Computed values

gas-phase dissociative ionization e⁻ + WCpH2 → WH2 + Cp⁺ + 2 e⁻; CCSD(T)//ωB97X-D3(BJ) (remark: not checked against measurements; a ground state's spin is unsure); thermodynamic threshold (T = 0 K) 12.69 eV
the gas-phase dissociative ionization e⁻ + Zr(NMe2)(OH) → Zr(NMe2)⁺ (rearranged) + OH + 2 e⁻; CCSD(T)//ωB97X-D3(BJ) (remark: not checked against measurements; a ground state's spin is unsure); thermodynamic threshold (T = 0 K) 11.28 eV
gas-phase dissociative ionization e⁻ + Ti(NEtMe)4 → Ti(NEtMe)3 + NEtMe⁺ (rearranged) + 2 e⁻; B2GP-PLYP-D3(BJ)//ωB97X-D3(BJ) (remark: not checked against measurements); thermodynamic threshold (T = 0 K) 8.82 eV
the gas-phase ion-pair formation e⁻ + Si(NMe2)(OH) → Si(NMe2)⁺ + OH⁻ + e⁻; PBE0-D3(BJ)//ωB97X-D3(BJ) (remark: not checked against measurements); thermodynamic threshold (T = 0 K) 9.90 eV
the gas-phase dissociative ionization e⁻ + TeH(vinyl) → Te(vinyl) + H⁺ + 2 e⁻; ωB97M-V//ωB97X-D3(BJ) (remark: not checked against measurements); thermodynamic threshold (T = 0 K) 16.08 eV
gas-phase DEA reaction HCS + e⁻ → CH⁻ + S; CCSD(T)//ωB97X-D3(BJ) (remark: not checked against measurements); thermodynamic threshold (T = 0 K) 4.73 eV
gas-phase ion-pair formation e⁻ + SiF3(OEt) → SiF3⁻ + OEt⁺ (rearranged) + e⁻; CCSD(T)//ωB97X-D3(BJ) (remark: not checked against measurements); thermodynamic threshold (T = 0 K) 9.42 eV
gas-phase dissociative electron attachment e⁻ + SiMe2Et → SiMe2⁻ + C2H5; B2GP-PLYP-D3(BJ)//ωB97X-D3(BJ) (remark: not checked against measurements); thermodynamic threshold (T = 0 K) 2.11 eV
the gas-phase ion-pair formation e⁻ + ScEtCl2 → ScEtCl⁺ (rearranged) + Cl⁻ + e⁻; ωB97M-V//ωB97X-D3(BJ) (remark: not checked against measurements); thermodynamic threshold (T = 0 K) 7.93 eV
gas-phase dissociative ionization e⁻ + SeMe(SH) → SeMe⁺ + SH + 2 e⁻; ωB97M-V//ωB97X-D3(BJ) (remark: not checked against measurements); thermodynamic threshold (T = 0 K) 11.21 eV
gas-phase dissociative ionization e⁻ + RuEt(CO)2 → Ru(CO)2⁺ + C2H5 + 2 e⁻; ωB97M-V//ωB97X-D3(BJ) (remark: not checked against measurements); thermodynamic threshold (T = 0 K) 9.83 eV
gas-phase ion-pair formation e⁻ + ZrCp(NH2) → ZrCp⁺ + NH2⁻ + e⁻; PBE0-D3(BJ)//ωB97X-D3(BJ) (remark: not checked against measurements); thermodynamic threshold (T = 0 K) 9.16 eV
the gas-phase dissociative ionization e⁻ + CH2=NH → CH2 + NH⁺ + 2 e⁻, parent molecule: methanimine; PBE0-D3(BJ)//ωB97X-D3(BJ) (remark: a ground state's spin is unsure); thermodynamic threshold (T = 0 K) 20.23 eV
the gas-phase dissociative electron attachment e⁻ + InCl3(CO) → InCl2(CO) + Cl⁻; B2GP-PLYP-D3(BJ)//ωB97X-D3(BJ) (remark: not checked against measurements); thermodynamic threshold (T = 0 K) 0.26 eV
gas-phase dissociative ionization e⁻ + Ru(Me-amd)2(CO)2 → Ru(Me-amd)2(CO) + CO⁺ + 2 e⁻, Me-amd: N,N'-dimethylacetamidinato; r2SCAN-D4//ωB97X-D3(BJ) (remark: not checked against measurements); thermodynamic threshold (T = 0 K) 15.89 eV
gas-phase dissociative electron attachment e⁻ + Ni(dmap)2 → Ni(dmap)⁻ + dmap, dmap: 1-dimethylamino-2-propoxo; ωB97M-V//ωB97X-D3(BJ) (remark: not checked against measurements; the double hybrid and the other functionals disagree; a ground state's spin is unsure); thermodynamic threshold (T = 0 K) 4.25 eV